Computed values

1. Sb2Se2Te, sheet: HSE06 hybrid DFT calculated electronic band gap 1.1 eV